Simulation summary

According to r²SCAN, the (130) facet of Sn2NiBa in Cmcm (NM calculation) has a surface energy of 0.74 J/m².